Calculated properties

We ran RPBE on SiO<sub>2</sub> (space group P3<sub>1</sub>21, No. 152) (α-quartz structure, in compression along [10-10], other stresses relaxed) and found that its compressive true stress σ<sub>true</sub> at 0.8% compressive strain is 0.71 GPa, its compressive true stress σ<sub>true</sub> at 2% compressive strain is 1.65 GPa, its compressive true stress σ<sub>true</sub> at 4% compressive strain is 3.33 GPa, its compressive true stress σ<sub>true</sub> at 6% compressive strain is 5.09 GPa, its compressive true stress σ<sub>true</sub> at 8% compressive strain is 6.91 GPa and its compressive true stress σ<sub>true</sub> at 10% compressive strain is 8.83 GPa. When W (space group Im-3m, No. 229) (in compression along [111], other stresses relaxed) is calculated with DFT (PBEsol) (remark: past the first instability in r2SCAN), the compressive true stress σ<sub>true</sub> at 18% compressive strain is 172.7 GPa, the compressive true stress σ<sub>true</sub> at 20% compressive strain is 208.9 GPa, the compressive true stress σ<sub>true</sub> at 22% compressive strain is 254.4 GPa, the compressive true stress σ<sub>true</sub> at 24% compressive strain is 313.8 GPa, the compressive true stress σ<sub>true</sub> at 26% compressive strain is 384.1 GPa and the compressive true stress σ<sub>true</sub> at 28% compressive strain is 464.0 GPa. When SiC (space group P6<sub>3</sub>mc, No. 186) (4H polytype, in compression along [0001], other stresses relaxed) is calculated with RPBE, the compressive true stress σ<sub>true</sub> at 0.8% compressive strain is 4.16 GPa, the compressive true stress σ<sub>true</sub> at 2% compressive strain is 10.6 GPa, the compressive true stress σ<sub>true</sub> at 4% compressive strain is 21.7 GPa, the compressive true stress σ<sub>true</sub> at 6% compressive strain is 33.1 GPa, the compressive true stress σ<sub>true</sub> at 8% compressive strain is 44.7 GPa and the compressive true stress σ<sub>true</sub> at 10% compressive strain is 56.2 GPa. When AlN (space group P6<sub>3</sub>mc, No. 186) (wurtzite structure, in compression along [2-1-10], other stresses relaxed) is calculated with RPBE, the compressive true stress σ<sub>true</sub> at 12% compressive strain is 52.1 GPa and the compressive true stress σ<sub>true</sub> at 14% compressive strain is 64.8 GPa.